## wolframite-type scandium tantalate
r2SCAN meta-GGA results
shortest distance from Ta to another atom: 1.896 Å